Computed values

* CdHgSe2 [Cm], (010) surface, 10.8 Å film: rev-vdW-DF2 calculated lowest direct band-gap energy E_dir 0.735 eV
* ordered CdS₀.₅Te₀.₅(100) slab [Pmn2₁, no. 31], 10.9-Å-thick slab: HSE06 calculated lowest direct band-gap energy E_dir 2.265 eV